When a surface Ga atom (bonded to 4 N, and to Al of the adsorbate; 1.1 Å below the adsorbate-free surface's top heavy atom) beside reacted AlMe3 (split into CH3Al (on Ga and N) and 2 × CH3 (on Ga)) on bare, unpassivated (101̄0) GaN (coverage 1.01 per nm²) is calculated with r²SCAN+rVV10 (remark: other products may be lower), the d_min(Ga–N) is 1.86 angstrom, the max. Ga-N bond distance is 1.95 angstrom and the substrate–adsorbate bond distance d(Ga–Al) is 2.46 angstrom.